Calculated properties

When CsLiZnSe₂ in I4̄m2, no. 119 is calculated with WC, the atomic volume is 25.1 Å³/atom.

We ran GGA-PBEsol on wurtz-kesterite Ag₂ZnSiS₄ (-2% uniaxial strain along [001]) and found that its atomic volume is 20.1 Å³/atom.